Task: estimate the HSE06@PBE result for ordered Ge0.5Si0.5O2 [C2221].
Answer: theoretical band gap 6.3 eV

Task: estimate the PET-OMat-S (machine-learned potential) result for ordered Sn0.75Ge0.25Te [P2/c].
Answer: volume 32 Å³/atom

Task: estimate the PBEsol result for ordered Hg0.6Zn0.4Te [R3m].
Answer: volume 32 Å³/atom

Task: estimate the r2SCAN result for MgLa2ZrO6 (magnesium lanthanum zirconium oxide) [R-3] (+0.5% biaxial strain in the (0001) plane).
Answer: volume 13 Å³/atom

Q: What does HSE06 give for Ti2VMoSe8 [Cm] (remark: doubtful: it includes the strain energy of another functional's geometry)?
A: The formation energy is -0.9 eV/atom.

Q: What does PBEsol give for CdSbSe2Cl [C2/m] (on the lattice of CdSbS2Cl)?
A: The elastic Debye temperature is 219.5 K.

Task: estimate the r2SCAN result for ScP (scandium phosphide) [Fm-3m] (on the lattice of GaP).
Answer: Poisson's ratio (Hill average) 0.269, longitudinal speed of sound in a polycrystal 8.463 km/s, transverse speed of sound in a polycrystal 4.754 km/s and elastic Debye temperature 615.9 K

Task: estimate the PBEsol result for ordered Sn0.5Ge0.5Te2 [P-42c].
Answer: density 5.721 g/cm³, mean distance to the nearest neighbour 2.639 Å, lattice constant a 5.998 Å, lattice constant c 11.32 Å and mean distance from the Te site to its 2 nearest neighbours 2.695 Å

Q: What does HSE12 give for S2As2O9 [P21/c]?
A: The theoretical band gap is 6.4 eV.

Task: estimate the r2SCAN result for the Fe-Pt-Ni compound Fe2Pt3Ni2 [Cm] (remark: doubtful: it includes the strain energy of another functional's geometry).
Answer: formation energy -0.2 eV/atom

Q: What does PBEsol give for Hg2Sn4Se5Te [P3m1]?
A: The density of states within about 0.4 eV of the Fermi level is 0.345 states/eV per atom.

Q: What does MS1 give for Ba4TiRu3O12 (barium titanium ruthenium oxide) [R-3m]?
A: The net magnetic moment is 0.2 μB/atom.

Q: What does vdW-DF-cx give for Li2CrBr5 [Cm]?
A: The net magnetic moment is 0.0 μB/atom.

Q: What does r2SCAN+D3(BJ) give for SrClI [C2/m] (on the lattice of CaClI) (remark: doubtful)?
A: The hole mass (harmonic mean over directions) is 1.046 m_e.

Task: estimate the PBEsol result for Fe3C (iron carbide) [R-3c] (spins up-up-down).
Answer: spin polarisation near the Fermi level 9.55 % and largest spin moment on one atom 1.672 μB

Q: What does PET-OMat-S (machine-learned potential) give for the Ni-Sn-Pd-Al compound NiSnPd3Al [P-6m2] (remark: without LO-TO splitting)?
A: The highest zone-center phonon frequency is 248 cm-1.

Task: estimate the PBEsol result for Cu2Cr3TaS8 (copper chromium tantalum sulfide) [R-3m] (spins up-up-down).
Answer: density of states within about 0.4 eV of the Fermi level 0.281 states/eV per atom, spin polarisation near the Fermi level 17.62 %, largest spin moment on one atom 2.409 μB and energy relative to the parallel start -1.015 meV per Cr atom

Q: What does HSE06 give for La2P4O8BrCl [I4/mmm]?
A: The theoretical band gap is 0.5 eV.

Task: estimate the r2SCAN result for CaN6 (calcium nitride) [P21/m] (remark: without LO-TO splitting).
Answer: highest zone-center phonon frequency 2334 cm-1

Task: estimate the r2SCAN result for Ti2NbAl9 [C2/m] (+3% biaxial strain in the (001) plane, other dimensions held).
Answer: density of states within about 0.4 eV of the Fermi level 0.343 states/eV per atom, energy relative to the unstrained cell 24.20 meV/atom and mean in-plane stress, positive in tension 7.851 GPa

Task: estimate the WC result for MnCo2Pt5 [Cmmm].
Answer: net magnetic moment 1.0 μB/atom

Q: What does WC give for Mg2TaS3 (magnesium tantalum sulfide) [P-3m1]?
A: The density of states within about 0.2 eV of the Fermi level is 0.267 states/eV per atom.

Task: estimate the PBEsol result for CaCu5-type YCo5 (+1.5% uniaxial strain along [11-20]).
Answer: density of states within about 0.2 eV of the Fermi level 1.523 states/eV per atom, spin polarisation near the Fermi level -78.36 %, largest spin moment on one atom 1.581 μB, energy relative to the unstrained cell 1.359 meV/atom and uniaxial stress, positive in tension 2.241 GPa
As measured, unstrained YCo5 (CaCu5 type, P6/mmm) has an ordered moment of 1.74 μB (for Co, neutron diffraction).

Q: What does r2SCAN+rVV10 give for MgAl2P2 (magnesium aluminum phosphide) [P63/mmc]?
A: The volume is 19 Å³/atom.